Computed values

Task: estimate the HSE06 hybrid DFT result for Br_{S} in CsDyS4 (No. 125) (remark: 4f levels left out).
Answer: ε(0/+1) − E_v 0.64 eV, donor ionization energy (0/+1) 1.35 eV, acceptor ionization energy (-1/0) 0.70 eV and E_c − ε(-1/0) 1.29 eV

Q: What does r2SCAN meta-GGA give for a NdRh2Si2(103) slab (No. 139) (terminated by Rh over Si)?
A: The workfunction is 3.94 eV.

Q: What does r2SCAN+rVV10 give for the (110) surface of Ag2InSnS4 (Pmn21) (ending in InS over S)?
A: The mean in-plane tensile surface stress is 0.2 N/m.

Q: What does r2SCAN meta-GGA give for neutral V_{Pd} in Mn3PdN antiperovskite (Pd-rich)?
A: The ΔE_f is 2.18 eV.

Task: estimate the r2SCAN meta-GGA result for a Mg8ZnGa2(001) slab (No. 12) (terminated by Mg over Ga).
Answer: outward shift δz of outer Mg atoms with respect to mid-slab -0.56 angstrom

Task: estimate the r2SCAN+U result for a Cs3NiF7(100) slab (No. 127) (terminated by Cs over F).
Answer: outward shift δz of outer Cs atoms with respect to mid-slab -0.06 angstrom

Task: estimate the HSE06 hybrid DFT result for Sc on Si's site next to vanadium (V, which isn't a vacancy) on Si's site in 4H-SiC (P63mc) (remark: shallow levels aren't counted).
Answer: highest stable q 1 e and lowest stable charge state q_min -2 e

Task: estimate the PBE0 result for Al on Zn's site next to interstitial F in InGaZnO4 (P2/m) (an ordered alloy) (remark: F_i can rearrange into a lower defect).
Answer: binding energy E_b (Al_{Zn}^{+1} + F_{i}^{-1} -> (Al_{Zn}–F_{i})^{0}, positive means attraction) 0.75 eV

Task: estimate the r2SCAN meta-GGA result for a C15 EuRh2(111) slab (terminated by Rh over Eu and, on the other side, terminated by Eu over 3 Rh).
Answer: surface energy averaged over both terminations 1.53 J/m2 and mean direction-averaged surface stress (tensile positive) 2.5 N/m

Task: estimate the r2SCAN+rVV10 result for a (0001) slab of MgBr2 (magnesium bromide) (No. 164) (terminated by Br over Mg).
Answer: surface energy σ 0.10 J/m2

Task: estimate the r2SCAN with HSE06 band edges result for Al_{Si} in moganite (silicon dioxide) (No. 15) (Wyckoff site 8f, x = 0.17, y = 0.25, z = 0.15) (remark: further charges may be stable).
Answer: acceptor ionization energy (-1/0) 2.55 eV and E_c − ε(-1/0) 5.23 eV

Q: What does r2SCAN with HSE06 band edges give for Ta_{Lu} in M'-type lutetium tantalate?
A: The 0–0 transition energy for hole capture starting from charge state +1 is 4.08 eV, the relaxation energy E_rel (hole capture, initial charge +1) is 0.83 eV, the average vibrational quantum for hole capture by a center of charge +1 is 76 meV, the lower-bound estimate of the Huang–Rhys parameter S for hole trapping in charge state +1 is 10.9, the classical energy barrier for hole capture by multiphonon emission at charge +1 is 3.21 eV and the peak photon energy emitted if hole capture by the +1 charge state is radiative is 3.25 eV.

Q: What does r2SCAN+rVV10 give for a neutral Te vacancy in Sc2GeTe4 (C2/m) (site 4i at 0.12 0 0.46, Te-rich)?
A: The defect formation energy without geometry optimisation is 3.52 eV and the net moment change is 0.0 Bohr magnetons.

Q: What does r2SCAN+rVV10 give for a Cs2Mo3As3(21-30) slab (No. 187) (terminated by As (out of CsAs2) over As (out of CsMoAs), Mo (out of CsMo), Mo (out of MoAs) and As and, on the other side, terminated by As over As (out of MoAs), Cs (out of CsMo), Mo, CsMo (out of CsMoAs), Cs, CsAs (out of CsAs2) and Mo)?
A: The surface energy averaged over both terminations is 0.61 J/m2 and the mean direction-averaged surface stress (tensile positive) is 0.2 N/m.

Task: estimate the r2SCAN with HSE06 band edges result for F on O's site in AgSnO(AsO4) (C2/c) (site 4e at 0 0.08 0.25, in equilibrium with the phases into which the crystal would decompose).
Answer: energy of defect formation with the Fermi level at the gap centre 0.11 eV

Task: estimate the r2SCAN+U result for a (110) slab of Na2UO2(BO3) (No. 63) (terminated by O over U).
Answer: mean in-plane tensile surface stress 0.6 N/m